| Crystal | Symmetry | Functional | Remark | Result |
|---|---|---|---|---|
| CoPt4Fe3 | I4/mmm | r2SCAN | not the ground state; doubtful: the cells may be in different spin or electronic states, so their differences needn't come from the stated change | net moment 1.36 μB/atom |
| Au₅Si | C2/m | OFR2 | - | density of states within about 0.2 eV of the Fermi level 0.281 states/eV per atom |
| C₂₆H₃₄N₄ | P1̄ | HSE06+D3 | - | lattice constant a 5.226 Å; lattice constant b 8.185 Å; lattice constant c 12.24 Å; density 1.297 g/cm³; mean distance to the nearest neighbour 1.143 Å; shortest distance from H to its first shell of neighbours 1.079 Å |
| Li₂MgGeSe₄ | I4̄2m | PBEsol | - | volume 23.7 Å³/atom |